Calculated properties

A lead-for-yttrium substitution (site 2 of 3) in Y3Sc2InN6 in Cm, no. 8 (1 out of 6) was studied in LDA (remark: doubtful: it includes the strain energy of another functional's geometry), where its substitution energy E_sub equals 6.09 eV.